{"compound": "PtNi3Al4", "space_group": "Pm, monoclinic", "system": "under uniaxial strain of +3% in the [010] direction", "method": "SCAN", "density of states within about 0.2 eV of the Fermi energy [states/eV per atom]": 0.355}